DFT results

## third transition state in the aqueous cleavage of the Si-O bond of SiF3-OSi(OH)3 (a cluster model of SiO2) by two HF, 3 further explicit waters, etchant at 1 mol/L, its parts already together, associative path; at this point: H transfer
B3LYP-D4/C-PCM results
d(Si–O) for the bond to the leaving group: 1.885 Å
magnitude of the imaginary frequency ν‡: 492 cm-1

## third intermediate in the aqueous cleavage of the Si-O bond of SiF3-OSi(OSiH3)3 (a cluster model of SiO2) by HF with H3O⁺, 3 further explicit waters, etchant at 1 mol/L, its parts already together, associative path; at this point: adduct
B3LYP-D4/C-PCM results
d(Si–O) for the bond to the leaving group: 1.898 Å

## the fourth transition state in the aqueous cleavage of the Si-O bond of Si-OH at a corner of the cage Si4O6, whose other corners bear H (a cluster model of SiO2) by HF, 3 further explicit waters, etchant at 1 mol/L, associative path; at this point: Si-O breaks and H transfer
B3LYP-D4/C-PCM results
d(Si–O) for the bond to the leaving group: 3.010 Å
magnitude of the imaginary frequency ν‡: 61 cm-1

## transition state in the aqueous cleavage of the Si-O bond of Si(OSiH3)2(CH3)-OSiH3 (a cluster model of a low-k organosilicate) by two HF, 3 further explicit waters, etchant at 1 mol/L, its parts already together, direct path with no adduct; at this point: Si-F forms, Si-O breaks and 5 H transfers
B3LYP-D4/C-PCM results
d(Si–O) for the bond to the leaving group: 1.802 Å
magnitude of the imaginary frequency ν‡: 317 cm-1
Si-F distance (forming bond): 1.839 Å
bond angle between the attacking and departing groups: 176 °